Q: What does r2SCAN give for a (100)-oriented surface of In2AlNAs2 (I-4m2, no. 119) (t_film = 7.9 Å)?
A: The surface energy σ is 0.70 J/m².

Task: estimate the r2SCAN+SOC result for Ba2IrZn6 (P-3m1).
Answer: average DOS within approximately ±0.4 eV of the Fermi level 0.511 states/eV per atom

Q: What does LDA give for a (100)-oriented surface of KSnH (Ama2, no. 40) (t_film = 14.0 Å)?
A: The valence band maximum below the vacuum level is 3.06 eV.

Q: What does PBEsol give for a (010)-oriented surface of Ta2VO6 (C2/m, no. 12) (t_film = 3.7 Å)?
A: The valence band maximum below the vacuum level is 3.83 eV.